Relaxed structures from a DFT study of interstitial H near the interface of amorphous HfO2 on amorphous In2O3

They can include metastable forms and reference structures, such as a clean host or a free molecule. Learned potentials proposed many of the starting structures, and made any amorphous part.

A periodic cell (HHf80In104O316, charge +1), relaxed in HSE06:
501
Lattice="11 11 0 -11 11 0 0 0 26.2338" pbc="T T T"
O -0.132 9.507 0.027
O -0.123 20.497 0.043
Hf -3.285 8.136 0.246
Hf 7.703 8.131 0.247
Hf -5.467 5.531 0.342
O -1.485 7.173 0.302
O -5.194 9.479 0.286
O 5.786 9.46 0.291
O -1.493 18.163 0.29
O -0.004 4.544 0.408
O -0.01 15.545 0.415
Hf -5.431 16.52 0.359
O 3.868 6.465 0.524
O 3.84 17.485 0.541
In 1.788 5.681 0.584
In -1.171 11.244 0.635
In 9.832 11.236 0.637
O -9.942 11.844 0.584
O 1.045 11.861 0.572
In 1.77 16.691 0.628
O 7.738 11.845 0.742
O -3.26 11.864 0.739
O 2.716 3.677 0.998
O 2.712 14.682 0.998
O -8.231 9.699 1.131
O 2.728 9.717 1.104
In 0.767 2.903 1.431
In -6.715 8.319 1.419
In 4.214 8.319 1.374
In -5.262 11.361 1.402
In 5.729 11.354 1.4
In 0.761 13.9 1.423
O 6.521 7.132 1.644
O -4.53 7.169 1.637
O -7.21 12.291 1.612
O 3.782 12.291 1.607
O -2.355 9.333 1.703
O 8.645 9.322 1.705
O -1.088 1.962 1.911
In -0.276 8.325 1.911
O -1.095 12.964 1.922
In -0.298 19.329 1.931
In -3.048 13.861 2.044
In 7.951 13.855 2.038
O 1.496 7.223 2.074
O -5.424 15.622 2.129
O 5.569 15.633 2.11
O 1.472 18.235 2.107
In -8.879 11.162 2.47
In 2.109 11.167 2.46
O -4.874 13.033 2.636
O 6.119 13.035 2.627
In -6.794 14.082 2.704
In 4.207 14.085 2.696
O 1.008 4.739 2.905
O 1.014 15.746 2.905
O -2.706 4.721 2.983
O -2.695 15.721 2.987
O 0.216 10.157 3.073
O 0.219 21.164 3.088
O -5.351 10.215 3.242
O 5.642 10.217 3.242
O 1.363 1.952 3.303
O 1.354 12.954 3.297
In -4.422 5.914 3.432
O -6.804 7.585 3.391
O 4.181 7.598 3.35
In -3.519 9.218 3.369
In 7.461 9.196 3.36
In -4.408 16.903 3.445
In -0.835 5.322 3.622
In -0.829 16.322 3.634
In 2.353 6.454 3.787
O -0.928 7.428 3.758
In 2.358 17.46 3.805
O -0.957 18.424 3.764
In -0.71 1.445 3.936
In -0.711 12.458 3.95
O -2.74 13.035 4.117
O 8.258 13.02 4.099
O 3.491 4.514 4.172
O 3.497 15.523 4.167
O -3.786 7.564 4.463
O 7.188 7.563 4.491
O -8.327 10.566 4.517
O 2.661 10.57 4.511
In -4.648 11.972 4.567
In 6.341 11.966 4.558
O -6.636 13.017 4.647
O 4.352 13.026 4.639
In 1.584 3.609 4.666
In 1.599 14.604 4.658
O -0.554 3.418 4.792
In 4.207 9.069 4.844
O -0.543 14.43 4.803
In -6.787 9.061 4.876
O 7.906 10.454 4.924
In 0.786 9.58 5.032
O -3.101 10.46 4.958
In 0.795 20.581 5.045
O 2.222 8.04 5.294
O 2.232 19.045 5.319
O -4.581 5.014 5.398
O -4.574 16.002 5.413
In -2.695 3.566 5.532
O 1.278 5.58 5.571
In -2.022 7.496 5.643
In -2.689 14.57 5.565
O 1.305 16.576 5.579
O -0.284 0.461 5.693
O -1.774 5.468 5.67
O -0.293 11.455 5.697
O -1.761 16.47 5.691
In -2.037 18.495 5.65
In -6.193 14.724 5.804
In 4.801 14.733 5.8
O 5.085 10.706 6.14
In -7.786 11.877 6.122
In 3.211 11.878 6.123
O -5.907 10.689 6.16
O -4.305 13.382 6.231
O 6.683 13.399 6.205
O 1.83 2.543 6.444
O 1.824 13.529 6.429
O -0.633 8.879 6.466
O -0.645 19.881 6.459
O -6.36 7.916 6.638
O 4.638 7.932 6.589
In 9.004 10.542 6.639
In -1.994 10.53 6.671
In -0.247 4.911 7.002
In 2.61 6.721 6.982
In -0.202 15.9 7
In 2.629 17.718 7.007
In -4.974 6.327 7.138
In 5.996 6.341 7.135
O 4.161 5.204 7.199
O -3.403 7.838 7.175
O 7.597 7.825 7.217
O 4.19 16.205 7.227
O -1.363 3.077 7.436
O -6.777 13.332 7.447
O 4.219 13.352 7.443
O -1.339 14.08 7.443
In 0.334 1.551 7.531
In 0.349 12.547 7.539
O -9.102 10.883 7.593
O 1.891 10.883 7.61
In 6.003 12.355 7.839
In -5.257 9.312 7.87
In 5.736 9.331 7.862
In -4.998 12.329 7.854
O 7.408 10.764 7.989
O 1.542 4.994 8.137
O -3.579 10.737 8.068
O 1.587 15.992 8.15
O -0.925 6.432 8.289
O -0.849 17.418 8.286
O -0.853 11.063 8.402
O 10.137 11.057 8.388
In 2.927 3.567 8.482
In 2.979 14.585 8.541
O -3.73 5.118 8.604
O 1.707 7.655 8.594
In 0.395 9.242 8.587
O -3.699 16.113 8.575
O 1.705 18.67 8.591
In 0.382 20.238 8.581
O 4.699 10.946 8.948
O 5.774 7.591 9.034
O -6.269 10.916 8.987
In -2.646 18.077 9.038
In -2.728 7.139 9.075
O -5.04 7.639 9.107
In -2.324 3.435 9.338
In -2.27 14.44 9.347
O 1.508 2.121 9.36
O 1.535 13.134 9.382
In -8.319 11.296 9.562
In 2.681 11.312 9.583
O -4.367 13.326 9.583
O 6.633 13.336 9.581
In 0.651 6.03 9.7
O -1.407 8.823 9.704
In 0.722 17.029 9.733
O -1.404 19.807 9.698
O -0.594 4.33 9.974
In 8.647 10.744 9.968
In -2.347 10.761 10.003
O -0.542 15.335 9.991
O 4.048 4.14 10.094
In -4.953 15.408 10.11
O 4.046 15.137 10.191
In 6.029 15.44 10.167
O -9.627 9.949 10.428
O 1.421 9.917 10.433
O -1.678 1.747 10.635
O 6.736 9.933 10.565
O -1.655 12.763 10.626
O -4.268 9.972 10.826
In 5.647 11.693 10.796
In -5.364 11.755 10.841
In 5.822 7.94 11.043
In 0.338 2.868 11.064
In 0.398 13.895 11.107
O -3.066 18.2 11.098
O -3.073 7.262 11.163
In -5.308 7.959 11.158
O -3.198 4.191 11.309
O -7.349 11.998 11.292
O 3.682 11.987 11.321
O -3.183 15.187 11.278
O 3.586 18.389 11.272
O 0.478 7.129 11.441
O 1.633 4.699 11.482
O 1.653 15.756 11.536
O 0.449 18.143 11.463
O 5.712 5.824 11.638
O -5.267 5.852 11.719
O 3.669 7.41 11.84
In -1.316 8.234 11.815
In -1.343 19.222 11.813
In 2 19.556 11.823
In 3.636 5.236 11.877
In 1.951 8.599 11.927
In 3.652 16.37 11.959
O 8.997 10.23 12.085
O -1.927 10.264 12.085
In -2.692 13.541 12.414
In 8.252 13.52 12.426
O 6.735 12.074 12.469
O -4.244 12.157 12.498
O 0.986 1.584 12.7
In -3.327 5.817 12.712
O 1.041 12.615 12.749
In -3.369 16.767 12.712
O -0.784 3.64 12.847
In 0.215 5.479 12.946
O -0.763 14.652 12.857
O 5.907 8.696 12.985
In -7.916 13.056 12.962
In 3.161 13.059 12.996
O -6.54 14.528 13.035
In 0.206 16.5 12.983
O 4.389 14.659 13.137
O -5.198 8.693 13.156
In -3.784 10.23 13.228
O 0.192 9.024 13.29
In -0.458 10.989 13.338
In 10.518 11.009 13.257
O 0.115 20.04 13.335
O -1.509 6.75 13.37
In 7.231 10.248 13.355
O -1.57 17.727 13.361
O -7.947 9.051 13.537
O 3.095 9.171 13.608
O 3.836 5.785 14.032
O 9.266 12.532 14.011
O -1.71 12.558 14.014
Hf 4.429 7.742 14.063
O 1.504 4.003 14.226
O 7.166 14.409 14.165
O -3.778 14.582 14.16
O 3.97 17.067 14.155
O 1.498 15.046 14.275
O -4.563 17.16 14.401
Hf 0.108 2.661 14.586
O -4.26 5.97 14.553
O -7.342 11.948 14.585
Hf 0.135 13.666 14.614
O 0.751 6.478 14.722
Hf -6.512 8.074 14.674
O -2.274 9.27 14.7
O 3.733 11.984 14.662
Hf -5.687 15.253 14.749
O 8.598 9.213 14.776
In -8.79 10.41 14.809
Hf 5.377 15.32 14.808
O 0.721 17.485 14.781
In 2.333 10.452 15.008
O 0.523 0.581 15.104
Hf -0.555 8.048 15.144
O -4.095 11.358 15.143
O 0.55 11.556 15.125
O 6.934 11.364 15.212
Hf -0.614 19.028 15.155
Hf 2.357 5.5 15.515
Hf 2.396 16.517 15.527
O -1.331 3.636 15.649
O 5.689 8.359 15.584
Hf -3.065 13.227 15.587
Hf 7.952 13.228 15.631
O -1.327 14.633 15.663
O -4.891 8.391 15.804
O 1.182 8.88 15.754
O 1.122 19.909 15.776
O 3.56 3.835 15.919
O 3.574 14.879 15.928
O 3.276 7.265 16.036
O -7.19 9.755 16.089
H 5.101 8.886 16.179
Hf -6.082 11.614 16.195
O -5.12 13.596 16.205
O -1.95 17.493 16.163
O -1.762 6.546 16.263
Hf 4.949 11.708 16.322
O 5.905 13.655 16.289
Hf -3.973 17.878 16.329
O 3.306 18.21 16.288
Hf -3.853 6.854 16.413
O 3.832 9.914 16.486
Hf -2.907 10.101 16.494
O 0.921 2.511 16.587
Hf 8.156 10.134 16.582
O -1.866 11.87 16.588
O 9.237 11.856 16.623
O 0.899 13.45 16.606
O -5.32 16.34 16.603
O -5.294 5.383 16.685
O -0.959 9.405 16.924
O -1.092 20.076 16.981
Hf -1.609 4.762 17.289
Hf -1.67 15.773 17.264
Hf 0.148 0.877 17.444
O 1.777 5.099 17.393
Hf 2.338 8.536 17.358
Hf 0.079 11.78 17.421
O 1.746 16.08 17.385
Hf 2.318 19.584 17.354
O -2.96 3.256 17.479
O 7.304 8.474 17.502
O -4.763 10.715 17.467
O -3.006 14.264 17.453
O 6.358 10.925 17.567
O -7.376 12.148 17.613
Hf 2.586 3.156 17.657
O -3.196 8.395 17.725
O 3.66 12.293 17.709
Hf 2.562 14.146 17.665
O 1.497 10.415 17.905
O -9.622 10.382 18.02
Hf -4.786 15.027 17.968
Hf 6.244 15.036 18.007
O 0.675 7.502 18.13
O 0.767 18.48 18.13
O -3.352 5.645 18.237
O -3.439 16.692 18.178
O -6.588 14.423 18.558
O 4.386 14.567 18.558
O -0.377 4.474 18.774
Hf -1.044 8.627 18.828
O 8.556 10.229 18.849
O -2.523 10.387 18.825
O -0.425 15.5 18.756
O 1.514 1.718 18.952
O -0.943 12.581 19.041
O 1.463 12.685 18.964
Hf -0.814 19.647 18.988
O -0.91 1.57 19.061
Hf -4.425 9.682 19.121
Hf 6.562 9.697 19.13
O 3.131 9.035 19.241
O -7.784 9.075 19.174
Hf 1.229 16.831 19.342
Hf 1.211 5.858 19.371
O -5.156 7.855 19.401
Hf -8.068 11.17 19.408
Hf 2.896 11.154 19.379
O 5.804 7.893 19.466
O 2.144 3.922 19.644
O 3.152 6.301 19.564
O 2.113 14.903 19.637
O 3.147 17.295 19.618
O -2.016 18.327 19.817
O -1.965 7.227 19.91
O -6.021 10.744 19.924
O 4.951 10.727 19.911
O -4.86 15.488 20.05
Hf 0.212 13.961 20.119
O 6.154 15.478 20.096
Hf 0.244 2.96 20.152
Hf -3.855 6.414 20.237
Hf -3.876 17.432 20.206
O -0.497 9.916 20.259
Hf -2.057 11.599 20.437
O -0.446 21.014 20.398
Hf -6.971 7.704 20.529
Hf 4.004 7.688 20.549
Hf 8.956 11.578 20.452
Hf -6.894 14.683 20.532
Hf 4.097 14.681 20.529
O 0.48 7.442 20.646
O -3.783 12.809 20.621
O 7.219 12.796 20.616
O 0.42 18.533 20.589
O -7.325 12.715 20.796
O 3.668 12.715 20.782
O -3.804 10.245 21.065
O 7.194 10.251 21.056
O 0.285 4.92 21.179
O -9.014 10.743 21.244
O 1.927 10.761 21.224
O 0.279 15.962 21.154
O -2.561 5.137 21.297
O -1.412 13.495 21.346
O -2.564 16.171 21.254
O -1.392 2.464 21.353
O 5.474 6.63 21.516
O -5.527 6.677 21.523
Hf -5.352 11.784 21.549
Hf 5.623 11.783 21.53
Hf 0.842 9.107 21.751
Hf -3.542 14.515 21.833
Hf 7.443 14.496 21.842
Hf 0.877 20.13 21.825
Hf -1.103 6.541 21.853
Hf -1.115 17.573 21.854
O 1.114 2.486 21.995
O 3.205 4.719 21.987
O -3.196 7.578 22.028
O 1.088 13.495 21.982
O 3.201 15.72 21.978
O -3.19 18.584 22.015
O 2.759 8.079 22.075
O -5.612 13.875 22.136
O 5.377 13.857 22.14
O 2.768 19.079 22.061
O -1.667 11.124 22.382
O 9.278 11.141 22.412
O -0.993 8.523 22.657
O 4.26 10.95 22.739
O -0.993 19.54 22.68
O -6.722 10.959 22.756
Hf -8.498 12.092 22.831
Hf 2.485 12.094 22.81
Hf -2.954 9.561 22.899
Hf 8.028 9.567 22.911
Hf 1.327 4.459 23.015
Hf 1.316 15.472 22.988
O 0.678 17.502 23.14
O -4.552 4.796 23.191
O 0.668 6.466 23.185
O -4.53 15.797 23.202
Hf -0.759 1.781 23.291
Hf -0.761 12.793 23.283
Hf -4.536 6.815 23.399
Hf 6.453 6.819 23.381
O -4.202 11.318 23.532
O 6.776 11.313 23.536
O -2.786 13.771 23.505
O 8.212 13.767 23.516
O -4.851 8.847 23.636
O 6.136 8.847 23.625
Hf -6.557 15.413 23.631
Hf 4.428 15.407 23.627
O 1.13 9.035 23.85
O -10.171 11.578 23.787
O 0.833 11.608 23.818
O -7.974 13.831 23.832
O 3.015 13.827 23.819
O -1.747 6.259 23.931
O -1.728 17.262 23.914
O 1.149 20.029 23.888
O -0.23 3.646 23.997
O 4.542 6.452 23.967
Hf 2.599 7.317 24.035
O -0.237 14.667 23.984
O 4.551 17.444 23.997
Hf 2.606 18.307 24.043
O 2.502 5.228 24.501
Hf 5.015 10.317 24.548
O 2.492 16.227 24.474
Hf -5.971 10.308 24.556
Hf -0.54 7.868 24.71
Hf -0.544 18.876 24.724
O -2.437 8.994 24.813
O 8.557 9.002 24.821
O -7.493 8.934 24.934
O 3.492 8.939 24.932
O -7.854 11.458 24.887
O 3.15 11.461 24.873
O -1.618 12.128 25.024
O 9.385 12.118 25.031
Hf -3.545 12.766 25.106
Hf 7.454 12.752 25.11
In -1.575 4.704 25.322
In -1.572 15.719 25.326
O -4.122 6.563 25.428
O -4.129 17.572 25.411
Hf 1.755 10.152 25.541
O -6.003 14.91 25.523
O 4.981 14.908 25.521
O 1.243 7.321 25.612
Hf -9.216 10.133 25.585
O -5.498 12.135 25.597
O 5.498 12.13 25.603
O 1.239 18.296 25.612
In -7.42 13.263 25.893
In 3.566 13.262 25.888
O -3.111 3.554 26.187
O -3.117 14.574 26.188

A periodic cell (HHf80In104O316, net moment 1 μB), relaxed in HSE06:
501
Lattice="11 11 0 -11 11 0 0 0 26.2338" pbc="T T T"
O -0.124 9.494 0.037
O -0.129 20.494 0.026
Hf -3.289 8.117 0.246
Hf 7.716 8.119 0.25
Hf 5.526 5.531 0.338
O -1.489 7.164 0.305
O -5.218 9.457 0.294
O 5.79 9.468 0.291
O -1.482 18.17 0.305
O -0.018 4.534 0.415
Hf -5.438 5.513 0.358
O -0.006 15.541 0.401
O 3.83 6.476 0.544
O 3.864 17.459 0.528
In 1.762 5.682 0.639
In -1.168 11.232 0.638
In 9.826 11.227 0.641
O -9.957 11.851 0.573
O 1.049 11.854 0.573
In 1.787 16.678 0.582
O -3.262 11.837 0.741
O 7.734 11.844 0.742
O 2.708 3.671 1.001
O 2.713 14.674 0.994
O -8.265 9.71 1.101
O 2.745 9.714 1.112
In 0.756 2.889 1.418
In -6.778 8.312 1.379
In 4.24 8.321 1.4
In -5.271 11.351 1.4
In 5.728 11.354 1.402
In 0.761 13.901 1.422
O -4.494 7.127 1.632
O 6.473 7.154 1.629
O -7.216 12.287 1.61
O 3.785 12.291 1.611
O -2.359 9.326 1.702
O 8.642 9.329 1.706
O -1.103 1.955 1.918
In -0.29 8.334 1.922
O -1.097 12.961 1.913
In -0.275 19.324 1.914
In -3.054 13.859 2.034
In 7.946 13.863 2.046
O 1.485 7.25 2.101
O -5.437 15.633 2.109
O 5.576 15.619 2.13
O 1.501 18.227 2.068
In -8.894 11.165 2.453
In 2.108 11.167 2.459
O -4.882 13.037 2.62
O 6.121 13.03 2.63
In -6.799 14.09 2.696
In 4.203 14.084 2.703
O 1.014 4.763 2.894
O 1.005 15.747 2.897
O -2.698 4.734 2.968
O -2.705 15.734 2.952
O 0.211 10.172 3.083
O 0.22 21.156 3.076
O 1.354 1.961 3.294
O -5.35 10.231 3.251
O 5.639 10.23 3.258
O 1.355 12.959 3.294
In -4.409 5.912 3.439
O -6.812 7.606 3.361
O 4.187 7.607 3.38
In -3.524 9.225 3.369
In 7.47 9.233 3.37
In -4.417 16.916 3.424
In -0.834 5.331 3.625
In -0.841 16.325 3.611
In 2.353 6.475 3.807
O -0.946 7.435 3.758
In 2.353 17.468 3.787
O -0.927 18.428 3.752
In -0.717 1.467 3.946
In -0.717 12.458 3.942
O -2.749 13.044 4.105
O 8.25 13.048 4.119
O 3.49 4.534 4.169
O 3.49 15.53 4.167
O -3.802 7.575 4.469
O 7.212 7.57 4.454
O -8.33 10.586 4.506
O 2.664 10.589 4.521
In -4.656 11.985 4.563
In 6.342 11.992 4.574
O -6.636 13.044 4.643
In 1.583 3.624 4.656
O 4.363 13.038 4.653
In 1.582 14.619 4.654
O -0.554 3.44 4.776
O -0.558 14.432 4.79
In -6.787 9.082 4.853
In 4.204 9.087 4.865
O -3.095 10.474 4.949
In 0.788 9.602 5.045
O 7.885 10.474 4.962
In 0.794 20.607 5.045
O 2.227 8.063 5.31
O 2.232 19.06 5.291
O -4.574 5.021 5.413
O -4.577 16.024 5.397
In -2.683 3.58 5.574
O 1.284 5.596 5.575
In -2.028 7.513 5.639
In -2.69 14.578 5.556
O 1.288 16.595 5.566
In -2.022 18.511 5.634
O -0.303 0.474 5.694
O -1.76 5.486 5.682
O -0.295 11.476 5.698
O -1.771 16.482 5.659
In -6.202 14.755 5.806
In 4.796 14.753 5.809
O -5.908 10.718 6.143
In -7.788 11.901 6.117
In 3.203 11.901 6.14
O 5.075 10.719 6.174
O -4.309 13.406 6.22
O 6.69 13.402 6.235
O 1.823 2.551 6.42
O 1.82 13.548 6.417
O -0.64 8.898 6.46
O -0.645 19.904 6.456
O -6.359 7.946 6.62
O 4.633 7.952 6.631
In -1.997 10.546 6.67
In 8.988 10.549 6.677
In -0.224 4.952 7.027
In 2.621 6.741 7.001
In -0.232 15.944 6.991
In 2.618 17.741 6.981
In -4.978 6.356 7.146
In 6.025 6.366 7.129
O 4.191 5.238 7.217
O -3.397 7.868 7.175
O 7.604 7.857 7.164
O 4.176 16.239 7.212
O -1.353 3.119 7.433
O -6.784 13.372 7.448
In 0.343 1.579 7.534
In 0.337 12.588 7.534
O 4.209 13.384 7.455
O -1.354 14.125 7.45
O -9.105 10.908 7.581
O 1.891 10.923 7.626
In -5.256 9.34 7.857
In 5.703 9.369 7.877
In -4.998 12.373 7.853
In 5.993 12.387 7.877
O 1.585 5.027 8.143
O -3.585 10.773 8.058
O 7.396 10.774 8.077
O 1.556 16.009 8.136
O -0.914 6.431 8.336
O -0.937 17.43 8.296
O -0.863 11.104 8.395
O 10.129 11.102 8.391
In 2.967 3.608 8.546
O 1.656 18.683 8.537
O -3.711 5.152 8.595
O 1.677 7.693 8.568
In 0.396 9.289 8.597
In 2.97 14.627 8.553
O -3.732 16.152 8.608
In 0.374 20.284 8.58
O -6.267 10.945 8.958
O 4.692 10.989 9.005
In -2.717 7.173 9.076
O -5.047 7.66 9.093
O 5.954 7.688 9.086
In -2.731 18.172 9.071
O 1.538 2.146 9.361
In -2.277 3.499 9.353
O 1.504 13.183 9.362
In -2.295 14.508 9.358
In -8.306 11.323 9.557
In 2.658 11.371 9.618
O -4.37 13.371 9.584
O 6.604 13.396 9.598
In 0.709 6.055 9.733
O -1.415 8.863 9.688
In 0.676 17.068 9.688
O -1.436 19.867 9.689
O -0.506 4.319 9.967
In -2.353 10.792 9.992
In 8.626 10.809 10.013
O -0.566 15.38 10.037
O 4.043 4.174 10.182
O 4.061 15.232 10.158
In -4.972 15.463 10.168
In 6.051 15.489 10.168
O -9.59 9.947 10.384
O 1.384 9.981 10.442
O -1.695 1.803 10.61
O -1.678 12.805 10.63
O -4.28 9.974 10.794
O 6.645 10.036 10.831
In -5.346 11.765 10.812
In 5.57 11.858 10.85
In 0.406 2.89 11.113
In 5.66 7.997 11.127
In 0.36 13.893 11.095
O -3.059 7.302 11.164
O 3.567 7.434 11.245
In -5.315 7.996 11.15
O -3.077 18.302 11.162
O -3.161 4.258 11.298
O -7.424 7.431 11.262
O -7.312 12.032 11.275
O 3.602 12.172 11.339
O -3.194 15.243 11.318
O 0.46 7.178 11.445
O 0.453 18.147 11.425
O 1.662 4.796 11.528
O 1.68 15.731 11.549
O -5.25 5.902 11.713
O 5.723 5.896 11.694
In -1.304 8.269 11.811
In -1.316 19.269 11.803
In 1.986 19.596 11.84
In 1.999 8.596 11.864
In 3.669 16.42 11.948
In 3.647 5.423 11.953
O -1.956 10.277 12.067
O 8.998 10.27 12.079
In -2.722 13.576 12.435
In 8.303 13.581 12.418
O -4.253 12.157 12.483
O 6.725 12.219 12.48
In -3.314 5.869 12.714
O 0.962 12.596 12.717
In -3.36 16.875 12.721
O 1.131 1.754 12.763
O -0.77 3.688 12.851
In -7.817 13.118 12.947
O -0.761 14.676 12.885
In 0.214 16.505 12.915
In 0.235 5.527 12.982
O 5.802 8.674 13.132
In 7.105 10.274 13.148
In 3.04 13.257 13.059
O -6.588 14.707 13.107
O 4.457 14.713 13.107
O -5.183 8.695 13.167
In -3.792 10.241 13.234
O 0.203 9.075 13.303
In -0.481 11.02 13.29
O 0.185 19.997 13.29
O -1.492 6.791 13.388
O -1.516 17.769 13.386
O -7.906 9.075 13.526
O 3.114 9.084 13.548
In 10.188 10.765 13.708
O -1.727 12.561 14.009
O 9.289 12.592 14.011
O 3.965 6.109 14.157
O 7.215 14.445 14.176
O -3.819 14.459 14.172
O 1.631 14.889 14.226
O 3.984 17.088 14.154
O 1.482 4.12 14.297
Hf 0.172 2.666 14.535
O -4.246 5.986 14.554
O 8.798 9.346 14.635
O -7.312 11.971 14.584
O 3.659 12.021 14.598
Hf 0.123 13.657 14.61
O -4.322 17.008 14.555
O 0.806 6.557 14.734
Hf -6.504 8.091 14.696
Hf 4.532 8.123 14.694
O -2.283 9.271 14.695
O 0.766 17.373 14.744
In -8.77 10.427 14.785
In 2.268 10.445 14.836
Hf -5.615 15.312 14.794
Hf 5.432 15.308 14.791
O 0.523 0.552 15.125
Hf -0.541 8.07 15.13
O -4.097 11.343 15.149
O 6.907 11.336 15.124
O 0.522 11.561 15.114
Hf -0.557 18.936 15.14
Hf 2.42 5.552 15.519
Hf 2.451 16.48 15.513
Hf -3.067 13.196 15.609
Hf 7.968 13.198 15.622
O -1.302 3.598 15.662
O 6.29 8.468 15.712
O -1.326 14.622 15.664
O 1.164 19.839 15.705
O -4.872 8.381 15.83
O 1.214 8.892 15.756
O 3.578 3.882 15.917
O 3.622 14.855 15.932
O 3.918 9.767 16.047
O -7.184 9.748 16.076
Hf -6.078 11.609 16.201
Hf 4.947 11.635 16.189
O -1.754 6.53 16.263
O 3.363 7.237 16.33
O -5.108 13.574 16.265
O 5.925 13.599 16.262
O -1.825 17.489 16.262
O 3.307 18.19 16.303
Hf -3.838 6.832 16.422
Hf 8.046 10.017 16.482
Hf -2.906 10.08 16.488
Hf -3.891 17.822 16.451
O 0.94 2.462 16.566
O -1.85 11.833 16.587
O 9.165 11.762 16.563
O 0.898 13.446 16.611
O -5.274 5.347 16.681
O -5.281 16.287 16.679
O -0.944 9.389 16.915
O -1.041 20.189 16.875
Hf -1.593 4.734 17.27
Hf -1.63 15.716 17.3
Hf 0.112 0.831 17.401
O 1.758 5.093 17.381
Hf 2.268 8.539 17.414
Hf 0.1 11.763 17.399
O 1.766 16.05 17.366
Hf 2.263 19.547 17.356
O -2.95 3.227 17.476
H 5.239 7.396 17.538
O -4.752 10.698 17.471
O 6.263 10.722 17.476
O -2.969 14.204 17.479
Hf 2.578 3.16 17.634
O -7.35 12.155 17.623
O 3.671 12.166 17.621
Hf 2.587 14.119 17.647
O -3.167 8.373 17.742
O 7.737 8.348 17.788
O -9.544 10.418 17.894
O 1.539 10.425 17.904
Hf -4.758 14.952 18.011
Hf 6.253 14.987 17.993
O 0.664 7.507 18.149
O 0.671 18.477 18.121
O -3.348 5.615 18.235
O -3.378 16.592 18.262
O -6.6 14.422 18.565
O 4.415 14.436 18.563
O -0.378 4.454 18.775
Hf -1.09 8.619 18.821
O 8.505 10.349 18.812
O -2.52 10.37 18.825
O -0.384 15.446 18.776
Hf -1.073 19.593 18.833
O 1.504 1.7 18.939
O -0.913 1.562 19.039
O -0.898 12.534 19.043
O 1.516 12.679 18.954
Hf -4.428 9.664 19.119
Hf 6.583 9.687 19.138
O -7.831 9.056 19.171
O 3.205 9.055 19.214
Hf 1.208 5.833 19.375
O -5.159 7.834 19.375
Hf -8.083 11.157 19.371
Hf 2.94 11.161 19.387
Hf 1.216 16.823 19.351
O 5.842 7.883 19.514
O 2.139 3.909 19.638
O 3.135 6.31 19.578
O 2.143 14.895 19.632
O 3.141 17.29 19.579
O -1.957 7.197 19.914
O -6.034 10.702 19.921
O 4.989 10.757 19.914
O -1.964 18.179 19.912
Hf 0.246 2.935 20.136
Hf 0.252 13.92 20.128
O -4.87 15.44 20.094
O 6.146 15.458 20.082
Hf -3.855 6.389 20.22
Hf -3.864 17.378 20.24
O -0.504 9.884 20.262
O -0.502 20.889 20.264
Hf -2.043 11.576 20.438
Hf 8.967 11.571 20.436
Hf -6.978 7.691 20.503
Hf -6.904 14.644 20.536
Hf 4.104 14.658 20.529
Hf 4.013 7.674 20.564
O -3.784 12.777 20.618
O 7.23 12.784 20.621
O 0.475 18.419 20.628
O 0.495 7.414 20.665
O -7.331 12.68 20.791
O 3.665 12.698 20.81
O -3.806 10.218 21.062
O 7.212 10.236 21.064
O 0.284 4.897 21.18
O -9.074 10.737 21.213
O 1.936 10.729 21.223
O 0.29 15.895 21.172
O -2.565 5.12 21.294
O -1.39 13.445 21.341
O -2.576 16.113 21.307
O -1.385 2.444 21.35
O 5.455 6.601 21.54
O -5.528 6.661 21.499
Hf -5.36 11.745 21.545
Hf 5.648 11.769 21.553
Hf 0.84 20.082 21.737
Hf 0.841 9.083 21.758
Hf 7.447 14.482 21.844
Hf -1.095 17.511 21.845
Hf -1.098 6.518 21.854
Hf -3.565 14.471 21.852
O 1.111 2.458 21.992
O 3.204 4.696 21.984
O -3.198 7.561 22.025
O 1.106 13.455 21.991
O 3.207 15.699 21.981
O -3.207 18.557 22.025
O 2.77 19.067 22.037
O 2.769 8.061 22.087
O 5.387 13.838 22.147
O -5.624 13.827 22.153
O -1.667 11.09 22.384
O 9.337 11.09 22.387
O -0.992 8.497 22.661
O -6.737 10.918 22.742
O 4.273 10.921 22.741
O -0.996 19.491 22.651
Hf -8.507 12.06 22.814
Hf 2.499 12.062 22.812
Hf -2.955 9.534 22.898
Hf 8.044 9.533 22.898
Hf 1.328 4.433 23.014
Hf 1.329 15.43 23.003
O -4.552 4.783 23.192
O 0.672 6.441 23.192
O -4.543 15.763 23.218
O 0.677 17.447 23.168
Hf -0.755 1.754 23.288
Hf -0.752 12.754 23.281
Hf -4.553 6.805 23.381
Hf 6.458 6.79 23.397
O -4.214 11.297 23.522
O 6.792 11.296 23.531
O -2.773 13.737 23.51
O 8.22 13.751 23.515
O -4.853 8.832 23.639
O 6.144 8.824 23.636
Hf -6.569 15.387 23.635
Hf 4.431 15.395 23.632
O -10.159 11.575 23.826
O 0.842 11.569 23.818
O -7.985 13.804 23.824
O 3.014 13.811 23.822
O 1.132 20.014 23.835
O -1.74 6.237 23.932
O 1.13 9.005 23.861
O -1.734 17.237 23.929
O -0.227 3.619 24.001
O 4.553 6.423 24.019
O -0.226 14.62 23.991
O 4.534 17.437 23.957
Hf 2.596 18.299 24.007
Hf 2.596 7.287 24.051
O 2.505 5.201 24.493
O 2.499 16.211 24.491
Hf -5.981 10.293 24.553
Hf 5.021 10.291 24.555
Hf -0.542 7.847 24.716
Hf -0.541 18.85 24.705
O -2.435 8.978 24.813
O 8.563 8.976 24.811
O -7.51 8.92 24.918
O 3.493 8.922 24.935
O -7.845 11.442 24.879
O 3.156 11.444 24.875
O -1.617 12.085 25.019
O 9.378 12.093 25.025
Hf -3.543 12.73 25.106
Hf 7.453 12.738 25.109
In -1.575 4.68 25.313
In -1.572 15.677 25.308
O -4.133 6.559 25.411
O -4.116 17.549 25.426
Hf -9.243 10.129 25.534
Hf 1.762 10.134 25.545
O -6.02 14.892 25.533
O 4.988 14.898 25.526
O 1.238 7.291 25.623
O -5.498 12.114 25.595
O 5.498 12.12 25.595
O 1.248 18.309 25.599
In -7.435 13.247 25.89
In 3.568 13.25 25.888
O -3.12 3.549 26.186
O -3.104 14.532 26.175
